First-principles data

amorphous In-Ga-Zn oxide (In:Ga:Zn = 3:2:1), Ga atom (bonded to 5 O at 1.87 to 2.01 Å), defect-free, quenched sample 8 by DFT-r2SCAN (remark: such values missed their lab check; a learned potential made the glass) => ⁷¹Ga QCC (C_Q) -7.5 MHz, electric-field-gradient (EFG) asymmetry η 0.36
wurtzite Ga₀.₆₇Sc₀.₃₃N(0001) film sandwiched between Al-terminated RuAl(001) electrodes under short-circuit conditions, 8 cation monolayers, alloy ordered with zigzag chains of the minor cation, misfit taken up by straining the CsCl-type RuAl, atomically abrupt interfaces, no domain walls by r²SCAN+rVV10 (remark: the same calculation in HSE06 missed its lab check) => φBn at the interface where P points from the electrode into the film 1.23 eV, electron barrier height for polarization directed toward the interface 1.01 eV, hole barrier height for polarization directed away from the interface 2.26 eV, p-type Schottky barrier with polarisation pointing towards the interface 2.47 eV